Computed values

formula	space group	method	remark	result
orthorhombic LaRuC₂	No. 63	r2SCAN	-	magnetization M 0.0 μB/atom
orthorhombic Sc₂WO₆	No. 60	r2SCAN	without LO-TO splitting	highest Γ-point phonon frequency 854 cm⁻¹